Calculated properties

Rh at the Σ19 (116)[1-10] symmetric tilt grain boundary in bcc Mo, 1 solute atom per 0.61 nm²
functional: PBEsol
remark: only its sign in r2SCAN was checked against measurements
Rice-Wang change in cleavage work per impurity atom (negative when embrittling), impurity at its minimum-energy site on either cleaved surface: -0.09 eV

V at the Σ5 (210)[001] symmetric tilt grain boundary in fcc Cu, one solute atom per 0.86 nm²
functional: RPBE
remark: only its sign in r2SCAN was checked against measurements
Rice-Wang change in cleavage work per impurity atom (negative when embrittling), impurity left in place on cleavage: 0.66 eV

Re segregated at the Σ5 (210)[001] symmetric tilt grain boundary in bcc W, 1 solute atom per 0.90 nm²
functional: PBEsol
remark: only its sign in r2SCAN was checked against measurements
Rice-Wang change in cleavage work per impurity atom (negative when embrittling), impurity at its minimum-energy site on either cleaved surface: 0.14 eV